{"formula": "wurtzite GaN with Li on 2.08% of the cation sites and Zr on 4.17% of the cation sites", "case": "stress-free, one quasi-random Ga45Zr2LiN48 cell, single domain", "xc": "r2SCAN+rVV10", "remark": "not checked against measurements", "C11 [GPa]": 340, "C12 [GPa]": 134, "C13 [GPa]": 103, "C33 [GPa]": 361, "C44 [GPa]": 90}
{"formula": "gas-phase reaction Ga(triaz) → Ga + triaz", "case": "triaz: 1,3-diisopropyltriazenido", "xc": "CCSD(T)//PBE0-D3(BJ)", "remark": "not checked against measurements; the program warned about an electronic state", "bond strength as the dissociation enthalpy at T = 298 K [kJ mol⁻¹]": 365.1}
{"formula": "gaseous SnMe3(NHtBu)⁻", "case": "doublet, anion of: (tert-butylamido)trimethyltin", "xc": "ωB97X-D3(BJ)", "remark": "the ion is at best metastable", "Hirshfeld charge of the tin atom [e]": 0.27, "minimum Hirshfeld partial charge on any one CH3 ligand [e]": -0.32, "most positive Hirshfeld charge of an individual coordinated methyl group [e]": -0.25, "Hirshfeld charge on the tert-butylamido ligand [e]": -0.44, "Hirshfeld Nα − Nβ for the Sn atom": 0.45, "min. Hirshfeld spin on one Me ligand": 0.02}
{"formula": "hydroxylated α-Al2O3 (0001) facet with bridge-bonded OH at a surface concentration of 15.3/nm²", "case": "C atom (in a molecule with no bond to the surface; bonded to O and 2 C; one of 2 alike) of intact adsorbed hexafluoroacetylacetone (enol), adsorbate coverage of 0.73 per nm²", "xc": "r2SCAN+rVV10", "remark": "at best metastable, as a reacted form is lower", "d(C–O) [Å]": 1.24, "shortest C-C bond distance [Å]": 1.42, "longest C–C bond length [Å]": 1.54, "height relative to the topmost heavy atom of the surface before adsorption [Å]": 2.9}
{"formula": "N2O adsorbed on a free monolayer of MoS2", "case": "coverage 0.72 per nm², intact", "xc": "r2SCAN+rVV10", "adsorption-induced deformation energy of the surface [eV]": 0.00, "adsorbate preparation energy [eV]": 0.00, "interaction energy of the strained adsorbate and surface in the distortion/interaction analysis [eV]": -0.18, "adsorption energy contribution from nonlocal vdW correlation [eV]": -0.12, "change in zero-point energy upon adsorption [eV]": 0.01, "top harmonic vibrational wavenumber of the adsorbate [cm⁻¹]": 2334}
{"formula": "gas-phase dissociative electron attachment e⁻ + GeH2MeCl → GeH2Me + Cl⁻", "xc": "r2SCAN-D4//ωB97X-D3(BJ)", "remark": "not checked against measurements", "0 K thermochemical threshold energy [eV]": 0.62}
{"formula": "organosilicate glass (SiCOH) with 25% of its bridges as Si-CH2-Si (Si32C16O48H32 model)", "case": "one Ne atom, at the migration bottleneck of one glass model, inside a ring with 7 Si and 7 O members, centred 2.46 Å from the nearest atom before gas insertion, tightest contact 2.57 Å from guest Ne to host O", "xc": "rev-vdW-DF2 on r2SCAN+rVV10 geometries", "remark": "not checked against measurements; the glass is a bond-switching model", "energy barrier for permeation from the gas phase to the highest saddle point on the most favourable path through the glass [eV]": 0.21, "activation energy for diffusion, from the most stable site to the top of the easiest path through the glass [eV]": 0.28}
{"formula": "amorphous gallium zinc oxide with an atomic Ga:Zn ratio of 5:1", "case": "O atom (bonded to 3 Ga; 2.50 Å from the defect) at an O vacancy holding two H (charge 0; as two H on metals; the missing O was bonded to 3 Ga; nearest metals Ga at 1.6 Å, Ga at 2.0 Å, Ga at 2.1 Å, Ga at 3.5 Å and Ga at 3.5 Å)", "xc": "LAK on r2SCAN geometries", "remark": "such values missed their lab check; a learned potential made the glass", "nuclear quadrupole coupling constant C_Q of ¹⁷O [MHz]": 5.13}
{"formula": "the reaction CH2C(CH2)CH2O* + O* → CH2C(CH2)CHO* + OH* on Ru(0001)", "xc": "harmonic transition-state theory on optB88-vdW//rev-vdW-DF2", "remark": "the same calculation in rev-vdW-DF2 missed its lab check on barriers", "log10 of the forward reaction rate per site in s⁻¹ at unit coverages and 200 °C": -2.2, "log10 of the forward reaction rate per site in s⁻¹ at unit coverages and 300 °C": 0.5, "log10 of the forward reaction rate per site in s⁻¹ at unit coverages and 400 °C": 2.4, "log10(k_rev/s⁻¹) at 300 °C, per site at unit coverages": 2.5}
{"formula": "additional O adatom on Rh(111) already carrying 6.0 O atoms/nm²", "case": "lateral cell area: 1.01 nm²", "xc": "RPBE//rev-vdW-DF2", "remark": "the same calculation in rev-vdW-DF2 missed its lab check on clean surfaces", "formation energy relative to H2O(g) and H2(g) [eV]": 1.25, "adsorption energy relative to that on the clean surface (positive = destabilized) [eV]": 0.64}
{"formula": "gaseous BiMe2(NH2)", "xc": "PBE0-D3(BJ)", "electric dipole moment [D]": 1.40, "highest occupied molecular orbital eigenvalue, ε_HOMO [eV]": -6.76, "computed E_gap (HOMO-LUMO) [eV]": 6.30, "vibrational zero-point energy [kJ mol⁻¹]": 253.4, "standard molar entropy at 298 K [J/(mol K)]": 381, "harmonic vibrational frequency of the most intense IR band [cm⁻¹]": 506}
{"formula": "amorphous In-Ga-Zn-O (In:Ga:Zn = 4:1:1)", "case": "In atom (neighbours O at 2.11, 2.14, 2.16, 2.20, 2.22 and 2.40 Å; nearest metal In at 3.16 Å; 2.77 Å from the defect) at interstitial H (charge 0; as H on metal; nearest metals Zn at 1.7 Å, In at 2.7 Å, In at 2.7 Å, In at 2.8 Å and In at 3.0 Å)", "xc": "r2SCAN", "remark": "a learned potential made the glass; this form is never the stable one in HSE06", "atomic s spin population ρs in the PAW sphere [electrons]": -0.002, "p contribution to the atom's net spin in its projector augmented-wave (PAW) sphere [electrons]": -0.002, "d contribution to the atomic spin moment inside the PAW sphere [electrons]": 0.001}